Simulation summary

DFT (PBE) predicts that Pr8Mn5C12 (space group C2/m) has a volume of 16.6 Å³/atom.
WC predicts that Nb3MoCo12 (space group P4/mmm) has a density of states within about 0.4 eV of the Fermi level of 1.016 states/eV per atom.
DFT (PBE) gives Nb2TiWO8 (space group Cm) (+1.5% uniaxial strain along [001]) a calculated band gap of 0.00 eV.
PBE0 predicts that TaNb2N3 (space group R32) (-1% biaxial strain in the (0001) plane) (remark: doubtful: the k-points may have missed a band edge, or a crossing of bands) has a calculated smallest direct gap of 0.648 eV.